Simulation summary

Mg2Co2Si3 in C2/m was studied in PET-OMat-S (machine-learned potential), where its bulk modulus B equals 107 GPa.